When Ta₆C [P-31m] is calculated with HSE, the volume per atom is 16.7 Å³ per atom.